## Ni2GeSi (Pmc2_1, no. 26)
DFT-PBEsol results
unit cell dimension a: 3.424 angstrom
unit-cell parameter b: 5.626 angstrom
lattice parameter c: 5.178 angstrom
calculated density: 7.262 g/cc
mean nearest-neighbour distance: 2.292 angstrom
minimum distance between any two atoms: 2.268 angstrom

## GeIn3SbSe7 (P3m1), neutral Ge-on-In antisite (site 2 of 3), 36-atom cell
TPSS results
calculated energy gap between occupied and unoccupied states: 0.000 eV

## MgTaNbO6 (magnesium tantalum niobium oxide) (P-42_1m, no. 113)
PET-OMat-S (machine-learned potential) results
V/N: 11.8 A^3/atom

## CdCu2GeTe4 (C2, no. 5), As-on-Te substitution (site 1 of 2), doped at 1 in 20, biaxially strained by +0.75% in the (110) plane
PET-MAD-S 1.6 (machine-learned potential) results
ΔE_sub: 0.75 eV

## Zr2CN (R-3m), (10-10) surface, 3.8 Å film
DFT-PBEsol results
specific surface energy: 2.76 J/m^2

## TiMo2Si6 (C222), (001) surface, 19.5 Å film
DFT-r2SCAN results
work function φ: 4.29 eV

## MoO3 (molybdenum oxide) (P6/mmm, no. 191)
SevenNet-l3i5 (machine-learned potential) results
G_Hill: 88.92 GPa
E_Hill: 219.9 GPa
elastic stiffness c11: 296.9 GPa
elastic stiffness c12: 73.98 GPa
elastic stiffness c13: 14.13 GPa
elastic stiffness c33: 462.2 GPa

## W-Mo-Ni compound WMoNi4 (C2/m, no. 12), (100) slab, 3.8 Å thick film
DFT-PBEsol results
specific surface energy: 3.00 J/m^2

## LiH (lithium hydride) (Fm-3m, no. 225), Ni-on-Li substitution, 6.25% Ni doping
AM05 results
calculated energy gap between occupied and unoccupied states: 0.000 eV

## NbH (niobium hydride) (I4/mmm, no. 139), (001) slab, 7.9 Å thick film
DFT (LDA) results
density of states N(E) averaged over approximately E_F ± 0.2 eV: 0.806 states/eV per atom

## TaNb3C4 (tantalum niobium carbide) (P-6m2, no. 187), neutral Nb vacancy (site 1 of 2), 32-atom simulation cell, with respect to the elemental phases
MACE-MPA-0 (machine-learned potential) results
formation enthalpy: 4.67 eV

## Pb2SeTe (Pmc2_1, no. 26), (010) slab, 7.5 Å thick film
DFT-PBEsol results
IP: 3.90 eV

## beta-HgS (F-43m), (110) surface, 18.7 Å film
DFT-PBEsol results
IP: 5.47 eV
experiment: HgS (phase not stated): ionisation energy 5.9 eV (photoelectric threshold)

## W3NbSe2S6 (Pm, no. 6)
r²SCAN+D3(BJ) results
remark: doubtful: the cell and its end members may not have kept one structure
enthalpy of mixing ΔH_mix from the Pm end members NbW3Se8 and NbW3S8: -7.820 meV per atom

## Ni (Fm-3m, no. 225), substitutional In, 12.5% In doping
WC results
remark: doubtful
total spin magnetic moment of the cell: 2.484 μ_B

## rutile GeO2 (P42/mnm), neutral O vacancy, 48-atom cell, O-rich
PBEsol+D3(BJ) results
remark: doubtful: it includes the strain energy of another functional's geometry
formation enthalpy: 4.70 eV